{"compound": "BeAg2I4", "space_group": "I-42m", "system": "(1 0 1)-oriented surface, 5.6 Å thick", "method": "DFT (PBEsol)", "ionisation energy [eV]": 5.92}
{"compound": "In5AlAs2Sb4", "space_group": "P1", "system": "neutral In vacancy (site 1 of 5), 36-atom cell, from the pure elements", "method": "PET-OMAD-S (machine-learned potential)", "defect formation energy [eV]": 2.52}
{"compound": "wurtz-stannite MgCu2SiS4", "system": "Na on the Mg site (NaMg), site fraction 1/4", "method": "DFT (r2SCAN)", "remark": "doubtful: the moment doesn't fit the electron count, so bands are partly filled on this k-mesh", "net spin magnetic moment per cell [μ_B]": 0.845, "maximum spin magnetic moment on a single atom [μ_B]": 0.069}
{"compound": "ordered Sn0.25Ge0.75", "space_group": "C2", "system": "(1 0 0)-oriented surface, hydrogen-terminated film, 10.4 Å thick", "method": "DFT (r2SCAN)", "surface formation energy with respect to the bulk and H2 molecules [J/m2]": 0.362}
{"compound": "SiGe", "space_group": "C2", "system": "neutral Ge vacancy (site 2 of 3), 30-atom cell", "method": "DFT (r2SCAN)", "mean radial displacement of the defect's first coordination shell (positive outward) [Å]": -0.240, "largest displacement of a host atom [Å]": 0.347}
{"compound": "Ti2InN", "space_group": "R3m", "method": "hybrid DFT (HSE06)", "N(E) within ~0.4 eV of E_F [states/eV per atom]": 0.397}
{"compound": "MoSSe", "space_group": "Pnnm", "method": "HSE06+D3", "density [g/cm³]": 6.063, "mean nearest-neighbor separation [Å]": 2.419, "lattice parameter a [Å]": 5.524, "unit cell dimension c [Å]": 3.198, "average distance from Mo to its 6 nearest neighbors [Å]": 2.443}
{"compound": "Al2SnWO8", "space_group": "Cm", "system": "Sb on the Sn site (SbSn), site fraction 1/4", "method": "optB88-vdW", "remark": "doubtful: it includes the strain energy of another functional's geometry", "ΔE_sub [eV]": 1.26}
{"compound": "YNiZn3", "space_group": "P2_1/m", "method": "SevenNet-l3i5 (machine-learned potential)", "cell volume per atom [Å3/atom]": 17.2}
{"compound": "ScCoBN", "space_group": "P4/nmm", "system": "(1 0 0)-oriented surface, 6.6 Å thick", "method": "hybrid DFT (HSE06)", "N(E) within ~0.2 eV of E_F [states/eV per atom]": 0.212}
{"compound": "Ge2TeS2", "space_group": "Cc", "system": "Sn substituting for Ge (4-fold site), 1 in 12", "method": "hybrid DFT (HSE06)", "remark": "doubtful: it includes the strain energy of another functional's geometry", "ΔE_sub [eV]": -0.08}
{"compound": "Sr3Sn2O7", "space_group": "Cmcm", "system": "K substituting for Sr (5-fold site), 1 in 12", "method": "DFT (r2SCAN)", "net spin magnetic moment per cell [μ_B]": 1, "maximum spin magnetic moment on a single atom [μ_B]": 0.103}
{"compound": "Sr2TaO4", "space_group": "I4/mmm", "method": "N12", "N(E) within ~0.4 eV of E_F [states/eV per atom]": 0.350}
{"compound": "SrCa2Zn2", "space_group": "Cmmm", "method": "rev-vdW-DF2", "formation energy [eV atom⁻¹]": -0.22}
{"compound": "H2CoO2", "space_group": "P-3m1", "system": "sheet, 2 layers", "method": "rev-vdW-DF2", "cleavage energy [J/m2]": 0.55}
{"compound": "CsAgCl3", "space_group": "I4/mmm", "system": "K substituting for Cs, 1 in 6", "method": "hybrid DFT (HSE06)", "ΔE_sub [eV]": 0.40}